formula; symmetry; case; method; remark; result
ordered Zr0.5Ti0.5Ge0.5Si0.5Se4; I-4m2; at 10 GPa; revTPSS; doubtful; average DOS within approximately ±0.4 eV of the Fermi level 0.457 states/eV per atom
ordered Sn0.25Ge0.625Si0.125; R3m; -; DFT-r2SCAN; doubtful; average DOS within approximately ±0.2 eV of the Fermi level 0.030 states/eV per atom